| Crystal | Symmetry | System | lab value | Theory | Electron effective mass [m_e] |
|---|---|---|---|---|---|
| sodium yttrium telluride (NaYTe₂) | R3̄m | - | - | DFT (r2SCAN) | 0.50 |
| AlAsSi₃ | Cc | - | - | DFT (r2SCAN) | 0.34 |
| InO₆SbZn₂ | R3 | - | - | DFT (r2SCAN) | 0.24 |
| hafnium tin sulfide (HfSnS₃) | Cmc2₁ | - | - | r2SCAN+rVV10 | 0.78 |
| lithium bismuth oxide (Li₇BiO₆) | R3 | - | - | DFT (r2SCAN) | 0.85 |
| ZrCuSiAs-type AsLaOZn | - | - | - | r2SCAN+rVV10 | 0.25 |
| nickel manganese indium oxide (NiMnIn₂O₆) | P2₁/c | - | - | r2SCAN+U | 1.57 |
| As₂O₆Pb | P3̄1m | - | - | DFT (r2SCAN) | 0.39 |
| calcium lead selenide (Ca₃PbSe₄) | I4/mmm | - | - | r2SCAN+rVV10 | 0.21 |
| GeNaP | R3m | - | - | DFT (r2SCAN) | 0.28 |
| Br₂CdSb₂ | P3̄m1 | - | - | r2SCAN+D4 | 0.21 |
| K₃Cu₃Bi₂ intermetallic | R3̄m | - | - | r2SCAN+rVV10 | 0.35 |
| AgCdPS₄ | I4̄ | - | - | r2SCAN+rVV10 | 0.32 |
| ClGaTe | Pnnm | - | - | DFT (r2SCAN) | 0.51 |
| RbAgCl2 | Cmcm | - | - | DFT (r2SCAN) | 0.44 |
| sodium niobium sulfide (NaNbS₂) | P6̄m2 | - | - | r2SCAN+rVV10 | 0.59 |
| lithium calcium nitride (LiCaN) | Pnma | - | - | DFT (r2SCAN) | 0.33 |
| NaLi2AgSe2 | Ibam | - | - | DFT (r2SCAN) | 0.42 |
| BaCaO2 | R-3m | - | - | DFT (r2SCAN) | 0.55 |
| Pb2ScSbO6 | P312 | - | - | DFT (r2SCAN) | 0.60 |
| Ag₃RbSeTe | C2/m | - | - | r2SCAN+rVV10 | 0.21 |
| Ca2HfS4 | Cmmm | carriers: electrons | - | HSE06 with spin-orbit coupling where it matters | 0.53 |
| Be₂Br₂I₄Zn | Ibam | - | - | DFT (r2SCAN) | 1.56 |
| AsFe₂KSe | Amm2 | - | - | DFT (r2SCAN) | 1.36 |
| O₄S₂Zn₂ | I4̄2d | - | - | DFT (r2SCAN) | 0.39 |
| In2Te3Se2 | C2/m | - | - | r2SCAN+rVV10 | 0.24 |
| CuI | P4/nmm | - | CuI (F-43m): electron mass = 0.33 m_e (weighted average over directions) | DFT (r2SCAN) | 0.24 |
| PbS₂Se₂Sr₃ | I4/mmm | - | - | DFT (r2SCAN) | 0.24 |
| BeCN2 | Cm | - | - | DFT (r2SCAN) | 1.30 |
| Br₂NbSe₂ | C2/m | - | - | r2SCAN+rVV10 | 0.87 |
| potassium magnesium antimonide (KMgSb) | P4/nmm | - | - | DFT (r2SCAN) | 0.32 |
| barium indium telluride (BaIn₂Te₄) | Cccm | - | - | r2SCAN+rVV10 | 0.29 |